Simulation summary

With HSE06 on r2SCAN geometries, we obtain for an O atom (bonded to 2 In, 1 Ga and 1 Zn; 3.36 Å from the defect) at interstitial H (charge -1; as a hydroxyl; nearest metals Zn at 2.3 Å, Ga at 2.5 Å, Zn at 2.8 Å, Ga at 2.9 Å and Ga at 3.2 Å) in am-InGaZnO4 (remark: such values missed their lab check; a learned potential made the glass; it may ionize in a larger cell; metals trap two of the electrons, and in HSE06 such forms are almost never as stable as charge +1; includes a lasting rearrangement of the glass) an oxygen-17 quadrupolar coupling C_Q of 1.13 MHz.